First-principles data

Within HSE, the (V_Si–N_C) defect complex in 4H-SiC (in its lowest form at each charge) (remark: not checked against measurements) is found to have a defect relaxation volume for q = 0 of 0.7 Å³, a strain derivative of the formation energy in charge state 0 under tensile biaxial strain in the (001) plane of 55 meV/%, a dE_f/dε for uniaxial stress ∥ [100] (ε > 0 in tension, q = 0, min. over orientations) of 6 meV/% and a strain derivative of the defect formation energy for uniaxial stress along [100] (tensile strain positive), charge state 0, maximum over defect orientations of 30 meV/%. Within LAK ΔSCF on r2SCAN geometries, a Zn atom (neighbours O at 1.95, 1.95 and 2.00 Å; H at 1.58 Å; nearest metal Zn at 2.83 Å; 1.58 Å from the defect) at an O vacancy holding two H (charge 0; as two H on metals; the missing O was bonded to 1 In and 3 Zn; nearest metals Zn at 1.9 Å, Zn at 2.1 Å, Zn at 2.2 Å, In at 2.3 Å and Zn at 3.0 Å) in amorphous In-Zn oxide (In:Zn = 1:3) (remark: not checked against measurements; a learned potential made the glass) is found to have a Zn 2p BE shift vs. mean Zn BE of the defect-free film of 0.21 eV. Within r2SCAN-D4//ωB97X-D3(BJ), dissociative electron attachment to gas-phase GeH(OH)₃ yielding H⁻ and Ge(OH)₃ (remark: not checked against measurements) is found to have an E_th (thermochemical, 0 K) of 2.65 eV. the attack of HF₂⁻(aq) that breaks the Sn–O bond of Sn(OH)₃-OSi(OH)₃ (a cluster representing tin silicate) (3 further explicit waters, etchant at 1 mol/L, a path on which the metal first binds the new group) was studied in B3LYP-D4/C-PCM (remark: this method missed its lab check; the metal has fewer neighbors than in many solids, so may react far more easily than its film; the metal may hold too few waters; ωB97M-V's barriers on metals are below measured ones; forms with a further bridge, which can be much lower, were left out), where its Gibbs free energy increase at 25 °C between the two points that define the ωB97M-V barrier equals 48.5 kJ/mol. Within HSE, the (Si_Al–C_N) defect complex in wurtzite AlN [P6₃mc] (in its lowest form at each charge) (remark: the pair may not be bound; not checked against measurements) is found to have a transition level ε(2+/1+) measured from the VBM of 0.05 eV, a rate of change with pressure of E_T − E_V for the (+2/+1) level of -11 meV/GPa and a d(E_C − E_T)/dp, +2/+1 level of 54 meV/GPa. oxygen interstitial defect in amorphous In-Ga-Zn oxide of metal composition In:Ga:Zn = 5:1:6 (at a site where it rests at charge 0 as a peroxide ion, with O bonded to In at 2.20 Å, In at 2.28 Å, In at 2.55 Å, and O bonded to In at 2.23 Å, In at 2.28 Å, Zn at 2.40 Å) was studied in DD-PBE0 (remark: a learned potential made the glass; not checked against measurements, and a related check on crystals missed; one site in one model; includes a lasting rearrangement of the glass), where its transition level ε(0/2−) measured down from the CBM equals 1.03 eV and its transition level ε(0/2−) measured from the VBM equals 1.93 eV. Within r²SCAN, MoSi₂ [I4/mmm] (C11b structure, under a constant hydrostatic pressure of 8 GPa, in tension along [001], other stresses relaxed, stress and strain counted from the hydrostatic state) is found to have a lowest phonon frequency at 10% tensile strain (small-supercell wavevectors, translational modes excluded, negative if imaginary) of 0.62 THz. H2 adsorbed on TiN(111), with a full layer of O in the places of the next N (coverage 1.08 per nm², intact) was studied in vdW-DF2 (remark: not checked against measurements; an idealized termination), where its E_ad (negative values indicate attraction to the surface) equals -0.06 eV. Within r²SCAN, an O vacancy holding one H in amorphous InGaZnO4 of low density (5.24 g/cm³) (charge -1, with H bonded to Ga at 1.53 Å, and 2.36 Å from the nearest O) (remark: a learned potential made the glass; this method's wavenumbers just missed their lab check) is found to have a top harmonic frequency among the H vibrations of 2049 cm^-1 and a Bader charge of H of -0.40 e. Within r²SCAN, vacancy-mediated silver diffusion in Zr [P6₃/mmc] (on Zr's site, paired with a vacancy of Zr) (remark: this method missed its lab check on differences between solutes) is found to have an activation energy of diffusion with equilibrium vacancies of 3.05 eV and an activation energy of diffusion at a fixed vacancy concentration of 0.76 eV. the elementary step Al(CH₃)₃* + * → Al(CH₃)₂* + CH₃* on Mo(111) was studied in r2SCAN+rVV10//rev-vdW-DF2 (remark: the same calculation in rev-vdW-DF2 missed its lab check), where its transition-state energy relative to the adsorbed reactant equals 0.44 eV and its transition-state level on the energy profile, with the gas-phase reactant as zero equals -3.17 eV. 4L-MoSe₂ with an AbA–BcB–CaC–AbA stacking sequence (sites lettered from the bottom, anions in capitals, in an applied vertical field D/ε0, positive upward, atoms held fixed, steps are vacuum above minus below, without the applied field's own drop) was studied in rev-vdW-DF2 (remark: not checked against measurements), where its potential jump in a -2 V/nm applied perpendicular field equals -4728.2 mV, its potential jump in a -1 V/nm applied perpendicular field equals -2446.2 mV, its potential jump in a -0.4 V/nm applied perpendicular field equals -1077.5 mV, its potential jump in a 0 V/nm applied perpendicular field equals -164.8 mV, its potential jump in a 0.4 V/nm applied perpendicular field equals 747.9 mV and its potential jump in a 1 V/nm applied perpendicular field equals 2116.4 mV. Within rev-vdW-DF2//r2SCAN+rVV10, the reaction Hf(NMe2)4 → Hf(NMe2)3* + NMe2* (Hf(NMe2)4 = tetrakis(dimethylamido)hafnium) at a full inhibitor layer of iodoethane (bound by EtI → C2H4* + I* + ½ H2; 2.7 per nm²), less one molecule per cell, on W(110) (clean surface) (1.48 nm² cell) (remark: not checked against measurements; the inhibitors move aside, over an unknown barrier; the reference layer relaxed to a lower form) is found to have an energy change of reaction from isolated reactants to adsorbed products of -0.26 eV. wurtzite AlN(0001) sandwiched between short-circuited Re(0001) electrodes (8 cation planes thick, hcp Re strained to fit the film, abrupt single-domain model) was studied in PBEsol with a finer k-mesh on r2SCAN+rVV10 geometries (remark: the same calculation in HSE06 missed its lab check), where its electron Schottky barrier height with polarization pointing away from the interface equals 2.10 eV, its electron Schottky barrier height with polarization pointing toward the interface equals 2.40 eV, its E_F − E_V at the interface that the polarisation points away from equals 2.13 eV and its depth of the valence-band maximum below the electrode Fermi level (P toward the interface) equals 1.83 eV. the gas-phase dissociative electron attachment e⁻ + ZnEt(vinyl) → Zn(vinyl) + C2H5⁻ was studied in r2SCAN-D4//ωB97X-D3(BJ) (remark: not checked against measurements), where its E_th (thermochemical, 0 K) equals 3.10 eV. B on Zn's site in zinc-blende ZnSe (charge +1, no free-carrier scattering, 1e20 defects/cm³) was studied in HSE06 (partly with r2SCAN force constants) + T-matrix and Boltzmann transport (remark: the same calculation in r2SCAN missed its lab check on dopants that give free carriers), where its mean rate of pure mass-difference scattering of phonons by defects at 0.5 THz equals 0.013 ns⁻¹, its mean rate of pure mass-difference scattering of phonons by defects at 1 THz equals 0.24 ns⁻¹, its mean rate of pure mass-difference scattering of phonons by defects at 1.5 THz equals 1.6 ns⁻¹, its mean rate of pure mass-difference scattering of phonons by defects at 2 THz equals 9.0 ns⁻¹ and its mean rate of pure mass-difference scattering of phonons by defects at 3 THz equals 48 ns⁻¹.